DFT results

compound & case & theory & remark & d(C–H) at the transition state for the bond being cleaved [Å] & magnitude of the imaginary vibrational wavenumber at the saddle point, slab kept rigid [cm⁻¹] & Q_ads^TS (Bader, net) [e] & E_ZPE(TS) − E_ZPE(IS) [eV] \\
\hline
decomposition of surface-bound CH₃OH to surface-bound CH₂OH and H on Ru(101̄5) with 8.9 coadsorbed CO per nm² & 1.35 nm² cell & rev-vdW-DF2 & the barrier may be too high, as the path starts above the reactants' lowest state; the layer rearranges into a higher form than its reference, and a lower one may exist; the search may have missed a lower arrangement of the layer & 1.49 & 903 & 0.04 & -0.18 \\